When the reaction Hf* + 4 F* + 3 CH3SH(g) → Hf vacancy + HfF(SCH3)3(g) + 3 HF(g) at a top Hf atom (originally bonded to 6 F; already out on the surface, 6.3 Å from its lattice site) on fluorinated monoclinic HfO2(-111), with 18.3 F per nm² (in a rebuilt form of the surface, 1.31 nm² cell) is calculated with r²SCAN+rVV10 (remark: this method missed its lab check on which materials etch; the surface has many rebuilt forms, and lower ones may exist; the surface is metastable, as it has a lower form), the ΔE_rxn per atom removed (overall reaction) is 5.31 eV.

We ran rev-vdW-DF2 on Hf(HN(CH3)2)(N(CH3)2)Cp(NH) adsorbed on Hf/N-terminated HfN(100) (remark: some starts fell apart, so it may be short-lived) and found that its length of the longest Hf-C bond within the adsorbed species is 2.61 Å and its maximum C-C bond length within the adsorbate is 1.54 Å.